DFT results

r2SCAN+rVV10 shifted to the HSE06 gap predicts that InBiNa2Br6 (space group R3, No. 146) has a long-wavelength limit of the optical refractive index n∞ of 2.09, an ion-clamped dielectric constant of 4.38, an index of refraction at 589 nm of 2.24, a static electronic birefringence of 0.005, a Δn at 589 nm of 0.011 and an Abbe number of 8.3.
r2SCAN+U+rVV10 shifted to the HSE06 gap gives FeCd2Rb3Cl9 (space group C2/m, No. 12) a long-wavelength limit of the optical refractive index n∞ of 1.79, an ion-clamped dielectric constant of 3.19, an index of refraction at 589 nm of 1.82, a static electronic birefringence of 0.006, a Δn at 589 nm of 0.007 and an Abbe number of 29.
r2SCAN shifted to the HSE06 gap gives PdTl3Li3O8 (space group R-3m, No. 166) a long-wavelength limit of the optical refractive index n∞ of 2.32, an ion-clamped dielectric constant of 5.37, an index of refraction at 589 nm of 2.46, a static electronic birefringence of 0.189, a Δn at 589 nm of 0.215 and a direct absorption onset at α = 1 μm⁻¹ of 3.14 eV.
r2SCAN shifted to the HSE06 gap gives K3NpO8 (space group P21/c, No. 14) a long-wavelength limit of the optical refractive index n∞ of 1.74, an ion-clamped dielectric constant of 3.02, an index of refraction at 589 nm of 1.82, a static electronic birefringence of 0.126, a Δn at 589 nm of 0.120 and a direct absorption onset at α = 1 μm⁻¹ of 2.57 eV.
Measurements on WO3 (P21/c) find a refractive index of 2.3, an electronic permittivity of 5 (300 K) and a size of the birefringence of 0.42 (single crystal, 298 K, maximum birefringence, modified Chaulnes method). r2SCAN shifted to the HSE06 gap gives WO3 (tungsten trioxide) (space group P-421m, No. 113) a long-wavelength limit of the optical refractive index n∞ of 2.25, an ion-clamped dielectric constant of 5.07, an index of refraction at 589 nm of 2.37, a static electronic birefringence of 0.165, a Δn at 589 nm of 0.225 and an Abbe number of 14.
r2SCAN+rVV10 shifted to the HSE06 gap gives Nb3Bi5O15 (space group Pnc2, No. 30) a long-wavelength limit of the optical refractive index n∞ of 2.31, an ion-clamped dielectric constant of 5.35, an index of refraction at 589 nm of 2.39, a static electronic birefringence of 0.051, a Δn at 589 nm of 0.062 and a direct absorption onset at α = 1 μm⁻¹ of 4.02 eV.
r2SCAN shifted to the HSE06 gap gives Cr2MnGeS6 (space group R3, No. 146) a long-wavelength limit of the optical refractive index n∞ of 3.29, an ion-clamped dielectric constant of 10.8, an index of refraction at 589 nm of 3.24, a static electronic birefringence of 0.057, a Δn at 589 nm of 0.211 and a direct absorption onset at α = 1 μm⁻¹ of 1.63 eV.
r2SCAN shifted to the HSE06 gap predicts that Sn5Ga3F19 (space group I4cm, No. 108) has a long-wavelength limit of the optical refractive index n∞ of 1.69, an ion-clamped dielectric constant of 2.84, an index of refraction at 589 nm of 1.72, a static electronic birefringence of 0.036, a Δn at 589 nm of 0.040 and an Abbe number of 32.
r2SCAN+rVV10 shifted to the HSE06 gap gives PuAcNa2Te4 (space group P2/m, No. 10) a long-wavelength limit of the optical refractive index n∞ of 2.46, an ion-clamped dielectric constant of 6.06, an index of refraction at 589 nm of 2.73, a static electronic birefringence of 0.176, a Δn at 589 nm of 0.258 and a direct absorption onset at α = 1 μm⁻¹ of 2.05 eV.
r2SCAN shifted to the HSE06 gap gives DyNiSb (space group F-43m) (remark: 4f levels left out) a long-wavelength limit of the optical refractive index n∞ of 3.99, an ion-clamped dielectric constant of 15.9, an index of refraction at 589 nm of 4.50, a direct absorption onset at α = 1 μm⁻¹ of 1.54 eV, a theoretical excess of the optical onset over the energy gap of 1.09 eV and a direct absorption onset at α = 10 μm⁻¹ of 1.58 eV.
r2SCAN shifted to the HSE06 gap gives TlRbCs2F4 (space group P2/m, No. 10) a long-wavelength limit of the optical refractive index n∞ of 1.62, an ion-clamped dielectric constant of 2.63, an index of refraction at 589 nm of 1.64, a static electronic birefringence of 0.005, a Δn at 589 nm of 0.006 and an Abbe number of 41.
r2SCAN+U shifted to the HSE06 gap predicts that MoHf2Ba3O9 (space group C2/m, No. 12) has a long-wavelength limit of the optical refractive index n∞ of 2.17, an ion-clamped dielectric constant of 4.73, an index of refraction at 589 nm of 2.26, a static electronic birefringence of 0.038, a Δn at 589 nm of 0.056 and a direct absorption onset at α = 1 μm⁻¹ of 3.21 eV.
r2SCAN shifted to the HSE06 gap+SOC predicts that LiPbInCl6 (space group P-31c) has a long-wavelength limit of the optical refractive index n∞ of 1.94, an ion-clamped dielectric constant of 3.75, an index of refraction at 589 nm of 2.00, a static electronic birefringence of 0.000, a Δn at 589 nm of 0.001 and an Abbe number of 20.
r2SCAN shifted to the HSE06 gap+SOC predicts that Na3Bi2ScSe6 (space group C2/m) has a long-wavelength limit of the optical refractive index n∞ of 3.08, an ion-clamped dielectric constant of 9.51, an index of refraction at 589 nm of 4.51, a static electronic birefringence of 0.423, a Δn at 589 nm of 1.584 and a direct absorption onset at α = 1 μm⁻¹ of 1.93 eV.
r2SCAN+rVV10 shifted to the HSE06 gap gives Rb7H5S (space group Cmcm, No. 63) a long-wavelength limit of the optical refractive index n∞ of 1.69, an ion-clamped dielectric constant of 2.84, an index of refraction at 589 nm of 1.75, a static electronic birefringence of 0.018, a Δn at 589 nm of 0.025 and an Abbe number of 15.
r2SCAN+rVV10 shifted to the HSE06 gap gives AuK5Sb2 (space group R-3m, No. 166) a long-wavelength limit of the optical refractive index n∞ of 2.55, an ion-clamped dielectric constant of 6.52, an index of refraction at 589 nm of 3.38, a static electronic birefringence of 0.679, a Δn at 589 nm of 1.684 and a direct absorption onset at α = 1 μm⁻¹ of 2.01 eV.